Q: What does DFT-r2SCAN give for Cr hopping between interstitial positions in β-N4Si3 (P63/m) (path: the lowest for long-range travel along one line, charge +1) (remark: not checked against measurements)?
A: The barrier height for migration is 0.14 eV and the migration volume ΔV_m = ∂E_m/∂P is 0.1 Å^3.

Q: What does DFT-r2SCAN give for a single Rh adatom on the Si-terminated (110) surface of B20-RhSi (most stable bulk-truncated termination) (remark: this method missed its lab check on pure metals' adatoms; a lower path may exist; uses lower magnetic states in which it wasn't relaxed)?
A: The hopping barrier across [001] is 1.28 eV and the effective diffusion barrier across [001], formation energy plus migration barrier, stoichiometric crystal at 300 °C is 2.44 eV.